YInSe3 (R3m) | ensemble Monte Carlo (on r²SCAN's valleys corrected by HSE06) | electron v_avg from x = 0 to 50 nm under an applied field of 100 kV/cm 1.86 10⁷ cm/s | v_drift (electrons, F = 100 kV/cm) 0.93 10⁷ cm/s
Nb₂SnZnO₈ (C2/c) | a fit to the RPA's screening (on r²SCAN's bands) | screening wave vector 1.43 Å⁻¹
Al₂TeS₂ (I4₁md) | AMSET without the carriers' screening of phonons (r²SCAN's bands fitted to HSE06's, with spin-orbit coupling) | μp at 900 K from AMSET 1 cm²/Vs | maximum p-type power factor at 900 K from AMSET 2.7 μW/(cm K²) | thermoelectric power from AMSET for 10¹⁹ holes/cm³ at 900 K 602 μV/K | maximum p-type thermoelectric figure of merit at 900 K (assumed κL) 0.23 | hole mobility μh at 900 K along the second-highest-mobility axis (AMSET) 1 cm²/Vs | polar optical phonon scattering rate of holes in the pure crystal at 900 K 472.7 per ps
Sc₃SbTe₂ (Immm) | r²SCAN+rVV10 | total magnetic moment per atom 0.0 μ_B/atom
Ag₄BaTe₃ (P4/mmm) | r²SCAN+rVV10 | heat of formation -0.6 eV atom⁻¹
Cu2ZnGeTe2S2 (C2) | r²SCAN (remark: without LO-TO splitting) | highest optical phonon frequency at Γ 328 cm^-1
Ti₂Sc₂O₇ (C2/m) | r²SCAN+U+rVV10 | V/N 13 A^3/atom
xanthiosite (Ni3(AsO4)2) (P21/c) | r²SCAN+U | crystallographic density Dx 5.35 g/cc | formation energy with respect to competing phases -23 meV/atom; vs lab value: density 5.37 g/cm³ (monoclinic)